Computed values

With r2SCAN meta-GGA, we obtain for KMg3Ga8 [P3m1] a mass per unit volume of 4.68 g cm⁻³, an energy relative to competing phases of 159 meV per atom, a cohesion energy of 2.42 eV/atom and a DOS(E$_F$) of 0.35 per eV per atom.
With r2SCAN+rVV10, we obtain for AgK [R-3m] a mass per unit volume of 3.00 g cm⁻³, an energy relative to competing phases of 102 meV per atom, a cohesion energy of 1.94 eV/atom and a DOS(E$_F$) of 0.34 per eV per atom.
With r2SCAN+U, we obtain for F$_5$K$_2$Mo [Pnma] a mass per unit volume of 3.36 g cm⁻³ and an energy relative to competing phases of 2 meV per atom.
With r2SCAN meta-GGA, we obtain for Ge$_2$Mn$_3$ [R-3m] a mass per unit volume of 6.81 g cm⁻³, an energy relative to competing phases of 64 meV per atom, a cohesion energy of 3.61 eV/atom and a DOS(E$_F$) of 0.41 per eV per atom.